formula, case, method, remark, result
"Cl-modified a-HfO2 (O → 2 Cl, 2.5 per nm²), initially bare", "recoil ejection of HfCl4 from the surface, outward-normal kick to the whole HfCl4 group incl. shared ligands, 2 Hf-O and 4 Cl-Hf bonds to the surface, Hf 2.38 Å below the highest atom, 1.19 nm² cell, 0 K, one trajectory, 12.88 eV recoil", r2SCAN molecular dynamics, "may be off, as the trajectory didn't conserve energy well; a learned potential made the glass", ΔE_pot at 20.04 fs 2.16 eV; ΔE_pot at 41.04 fs 4.63 eV; ΔE_pot at 71.04 fs 7.10 eV; ΔE_pot at 107.04 fs 8.56 eV; ΔE_pot at 155.04 fs 10.06 eV; ΔE_pot at 215.04 fs 9.51 eV
chlorine-terminated silicon (111) surface with one Cl on each topmost atom, "one impact of a neutral 25 eV Ar atom, incident at 0° to the surface normal, trajectory 1.72 Å from Cl (height 2.1 Å above the top) and 1.72 Å from a top-level Si, 0 K slab, depth zero at the host's highest atom and increasing inward", r2SCAN molecular dynamics, "one trajectory, not a mean", ΔE_pot at 1.2 fs -0.02 eV; ΔE_pot at 7.1 fs 0.04 eV; ΔE_pot at 13 fs 0.61 eV; ΔE_pot at 19.1 fs 2.86 eV; ΔE_pot at 25.7 fs 5.89 eV; ΔE_pot at 32.9 fs 5.52 eV
adsorbate-free amorphous Al2O3, "one impact of a neutral 50 eV Ar atom, target at 0 K, bombarded at normal incidence, line of incidence 0.83 Å from O (1.5 Å below the surface) and 1.21 Å from Al (1.9 Å below), depth zero at the highest host atom, negative on the vacuum side", r2SCAN molecular dynamics, "one trajectory, not a mean; a learned potential made the glass", ΔE_pot at 26.5 fs 16.97 eV; ΔE_pot at 36.1 fs 19.35 eV; ΔE_pot at 70.1 fs 32.42 eV; ΔE_pot at 113.7 fs 30.13 eV; ΔE_pot at 217.4 fs 20.32 eV; ΔE_pot at 298.7 fs 18.71 eV
"α-quartz SiO2(0001) with 9.7 geminal silanols per nm², after 9.7 exchanges per nm² of OH for Cl", "one impact of a neutral 50 eV Ar atom, incident along the normal, aimed at a point 0.1 Å from the highest Si atom, on a line that passes 1.31 Å from Cl 1.5 Å above the top and 0.10 Å from Si at the top, slab at 0 K, depths below the host's highest atom, negative above it", r2SCAN molecular dynamics, "one trajectory, not a mean", ΔE_pot at 207.8 fs 25.79 eV; ΔE_pot at 499.3 fs 16.67 eV